[PET-OMAD-S (machine-learned potential)] Ni2TlSe2 (101) (space group I4/mmm), 3.7 Å film: surface energy σ = 0.48 J m⁻²
[DFT (PBEsol)] Co4ZnGa3 (space group P4/mmm): cell volume per atom = 11.4 Å³ per atom
[r2SCAN+D3(BJ)] Sn2S3Te (space group P3m1), neutral Sn self-interstitial, 24-atom cell: near-Fermi-level density of states (DOS, window half-width ≈ 0.4 eV) = 0.305 states/eV per atom
[DFT (r2SCAN)] Zn5S3Se2 (space group Imm2): ΔEf = -0.92 eV/atom
[DFT (PBEsol)] Y2ScAlN4 (space group C2/m), (010) surface, 8.1 Å film: average nearest-neighbor distance ⟨dNN⟩ = 2.089 Å, vertical distance between the film's topmost and bottommost nuclei = 6.646 Å, shortest interatomic distance = 1.877 Å
[DFT (PBEsol)] MgSc3Au2 (space group Pmc21), neutral Mg vacancy, 24-atom cell, from the pure elements: defect formation energy = 1.89 eV
[DFT-LDA] In5PAs2Sb2 (space group Imm2), (100) surface, 6.6 Å film (remark: doubtful: it includes the strain energy of another functional's geometry): surface energy σ = 0.62 J m⁻²
[r2SCANh] FeSi-type RuGe, substitutional Te on the Ge site, 1 in 16: total magnetization of the cell = 2 μ_B, max. atomic spin moment ms = 0.366 μ_B
[DFT (PBEsol)] FePd4 (110) (space group I4/m), 4.3 Å film: near-Fermi-level density of states (DOS, window half-width ≈ 0.2 eV) = 1.244 states/eV per atom, spin polarization ratio near the Fermi energy = -58.69 %, max. atomic spin moment ms = 3.308 μ_B
[hybrid DFT (HSE06)] MnNi2 (001) (space group I41/amd), 21.5 Å film (remark: doubtful: it includes the strain energy of another functional's geometry): surface energy σ = 1.32 J m⁻²
[DFT (r2SCAN)] Ti4IrRh (space group P4/mmm), neutral Ti vacancy (next to 1 Ir, 4 Rh and 9 Ti), 24-atom cell: near-Fermi-level density of states (DOS, window half-width ≈ 0.4 eV) = 0.769 states/eV per atom
[PET-OMAD-S (machine-learned potential)] Ru3PtPd2Si3 (space group Pm), neutral Ru vacancy (next to 3 Pd, 2 Pt, 3 Ru and 5 Si), 36-atom cell, from the pure elements: defect formation energy = 0.57 eV
[DFT (PBEsol)] SrMnZrN3 (space group P21/m): incompressibility = 105 GPa
[MS2] Mg2Pb3S3Se2 (11-20) (space group R3m), 8.1 Å film (remark: doubtful: the cells may differ in a second way, such as a distortion that only some of them made, so their differences needn't come from the stated change): electron affinity = 3.19 eV
[hybrid DFT (HSE06)] TiPo (space group P63/mmc): calculated VBM–CBM gap = 0.00 eV
[DFT (r2SCAN)] Zn2SiO4 phase II, substitutional B on the Zn site, 1 in 12: cell parameter a = 6.920 Å, cell parameter along the c axis = 6.432 Å, mean distance between the dopant and its 4 nearest neighbours = 1.515 Å, per-atom volume change ΔV/V0 = -2.825 %
[hybrid DFT (HSE06)] Ge7Si (space group Pm): calculated largest Eg near the Fermi energy = 0.553 eV, calculated energy separation between the highest filled and lowest empty states = 0.553 eV
[HISS] Ag2ZnF5 (space group Cmcm), (001) surface, 15.9 Å film (remark: doubtful: it includes the strain energy of another functional's geometry): surface energy σ = 0.25 J m⁻²
[DD-r2SCANH] CrVO4-type AlPO4, substitutional As on the P site, 1 in 8: calculated largest Eg near the Fermi energy = 9.069 eV, calculated energy separation between the highest filled and lowest empty states = 9.069 eV [lab value: undoped AlPO4 (phase not stated): optical gap = 8.1 eV]
[hybrid DFT (HSE06)] La8RuIrPt2 (space group P2/m): near-Fermi-level density of states (DOS, window half-width ≈ 0.4 eV) = 0.752 states/eV per atom
[DFT (PBEsol)] TaIr3 (space group R-3m): near-Fermi-level density of states (DOS, window half-width ≈ 0.4 eV) = 0.409 states/eV per atom
[hybrid DFT (HSE06)] V7Ir (space group I4/mmm), Mn substituting for V (site 2 of 3), 1 in 28 (remark: doubtful: it includes the strain energy of another functional's geometry): substitution energy E_sub = 1.22 eV
[LAK] Pd6InSb (space group P-6m2): near-Fermi-level density of states (DOS, window half-width ≈ 0.4 eV) = 0.382 states/eV per atom
[SOGGA] Ni3Te2Se4 (110) (space group C2/m), 10.8 Å film: near-Fermi-level density of states (DOS, window half-width ≈ 0.2 eV) = 0.685 states/eV per atom
[GW (G₀W₀@r2SCAN)] NaAlSe2 (space group I-42d), (110) surface, 4.7 Å film: calculated minimum direct band gap = 5.552 eV
[hybrid DFT (HSE06)] YHfP2 (11-20) (space group R-3m), 7.6 Å film: electron work function = 3.61 eV
[DFT (r2SCAN)] ScRh4 (space group I4/m): cell parameter a = 6.119 Å, cell parameter along the c axis = 3.922 Å, calculated density = 10.32 g/cm^3, average nearest-neighbor distance ⟨dNN⟩ = 2.654 Å, shortest interatomic distance = 2.638 Å
[DFT (r2SCAN)] CaCuBi (space group P-62m): near-Fermi-level density of states (DOS, window half-width ≈ 0.2 eV) = 0.022 states/eV per atom
[r2SCAN+SOC] SrRhAs (001) (space group P213), 9.7 Å film: near-Fermi-level density of states (DOS, window half-width ≈ 0.2 eV) = 0.467 states/eV per atom
[hybrid DFT (HSE06)] ZrTiCu (space group P4/nmm) (remark: doubtful: it includes the strain energy of another functional's geometry): ΔEf = -0.09 eV/atom
[PBEsol+D3(BJ)] AgSCO3F3 (space group R-3): directionally averaged hole effective mass (harmonic mean) = 2.434 m₀
[DFT (PBEsol)] Bi2Sb2AsP3 (space group Cm): cell volume per atom = 24.4 Å³ per atom